Calculated properties

SevenNet-0 (machine-learned potential) gives monoclinic ordered Ba₀.₅Sr₀.₅O₂ (C2/m, monoclinic) (remark: without LO-TO splitting) a highest Γ-point phonon frequency of 894 1/cm.
HSE06 hybrid DFT gives Rh4PtSi2 (R-3m) (remark: without LO-TO splitting) a highest Γ-point phonon frequency of 328 1/cm.